{"compound": "Mo2RuIrO8", "space_group": "P2/m, no. 10", "method": "DFT (PBEsol)", "remark": "doubtful: two programs disagree under PBEsol", "mixing enthalpy with respect to P2/m Ru3IrO8 and P2/m Mo3IrO8 [meV atom⁻¹]": -52.09}